formula & functional & result \\
\hline
substitutional As on Si site 1 (4 Si neighbors) in layer 3 of the a-Ti0.50(Si,Ge)0.50/Si0.5Ge0.5 contact (sample 23) & r2SCAN (our DFT code, on VASP's structure) & segregation energy from the bulk -0.59 eV; shift of the electron barrier -0.640 eV \\
Σ13(510) Cu grain boundary with C at interstitial site 2 & PET-MAD (a learned potential, grain ang: 18, relaxed ang: 13) & segregation energy per defect -0.56 eV; excess volume 0.362 Å \\
Ru (10-11) GB with N_i (site 2) + C_i (site 3) & r2SCAN & segregation energy per defect -0.68 eV; boundary energy -1.09 J/m²; excess volume 0.969 Å \\
Te jump in a-SiO2 (model C, path O–Si⁴⁺–O, site 38, θ(Si–O–Si) = 127°, 138°) & r2SCAN (VASP, relaxed, arrangements: 6) & energy change in the hop -1.97 eV \\
interstitial P in the amorphous film of an a-Ti0.50Si0.50/Si contact (site 3, 1 Ti and 4 Si neighbors, sample 6) & r2SCAN (VASP, unrelaxed) & segregation energy from the bulk 2.06 eV; shift of the electron barrier -0.01 eV \\
Cu Σ17(410) GB with interstitial C at site 2, substitutional C at the large-volume site and substitutional S at the small-volume site & LDA (VASP, on a learned potential's structure, mesh ang: 32) & segregation energy per defect -1.25 eV; boundary energy -1.23 J/m² \\
O* on strained Rh(111) (ε = -3.5%) & r2SCAN (our DFT code, four layers) & O adsorption energy at 1/4 ML -2.02 eV; upright O vibration at 1/4 ML 529 cm⁻¹ \\
Si hopping along O-Si⁴⁺-O at a Si(001)/SiO2 interface, model B (around 1: Si-O-Si 123° and 150°) at -3.0% strain & HSE06 (VASP, on relaxed structures, force limit: 0.015) & energy change in the hop -0.840 eV \\
gas-phase F2(HO)Si–OSiF3 & CCSD(T) at the basis limit & Si-O bond energy 6.655 eV \\
O/Os/Ir/Os(0001) at +2% strain & HSE06 (our DFT code, free layers: 2, k points: 12, layers: 4) & O adsorption energy from 1/2 to 1 ML -1.75 eV \\
a Σ9(221) grain boundary in Cu & r2SCAN (VASP, on a learned potential's structure, cutoff ev: 450, mesh ang: 45) & boundary energy 0.867 J/m² \\
a-Ti0.50(Si,Ge)0.50/Si0.5Ge0.5 junction (sample 6) with one Ge atom of the amorphous film (site 6, next to 5 Ti and 2 Si) replaced by P & HSE06 (VASP, unrelaxed, cutoff ev: 420, datasets: semicore, k points: 2) & segregation energy from the bulk -1.20 eV; shift of the electron barrier -0.054 eV \\